{"formula": "hexagonal CuKTe", "sg": "P6_3/mmc", "xc": "DFT-HSE06", "theoretical energy gap [eV]": 1.74}
{"formula": "orthorhombic Zn3La3Si2", "sg": "Cmcm", "xc": "DFT-r2SCAN", "net magnetic moment μ [μ_B/atom]": 0.00}
{"formula": "SnRu2Se4", "sg": "P63/mmc", "xc": "r2SCAN+rVV10", "E_f [eV/atom]": -0.17}
{"formula": "hexagonal SnNiCo", "sg": "P6_3/mmc", "xc": "DFT-r2SCAN", "E_f [eV/atom]": 0.02}
{"formula": "orthorhombic yttrium orthoscandate", "sg": "Ibca", "xc": "r2SCAN+rVV10", "volume [Å³/atom]": 13.3}
{"formula": "monoclinic ThTe2I2", "sg": "C2/m", "case": "light: 520, lifetime: 1, gap: HSE06, bands: semilocal", "xc": "a photovoltaic cell's simulation (drift-diffusion, with HSE06's gap and AMSET on r2SCAN's bands)", "PCE under a 520 nm laser [%]": 23.1, "Voc under 520 nm laser irradiation [V]": 0.81, "short-circuit responsivity under a 520 nm laser [mA/W]": 365, "FF (laser, λ = 520 nm) [%]": 78}
{"formula": "monoclinic Pd2CuF6", "sg": "P2_1/c", "xc": "DFT-r2SCAN", "theoretical Eg (direct) [eV]": 0.92}
{"formula": "orthorhombic HfMgBi2O8", "sg": "Imm2", "xc": "r2SCAN+rVV10", "bulk modulus B0 [GPa]": 159}